{"formula": "Ru: the Ru(0001) surface with 1 C and 3 O added, structure d84ea3", "xc": "PBEsol", "energy from the start [eV]": -0.54}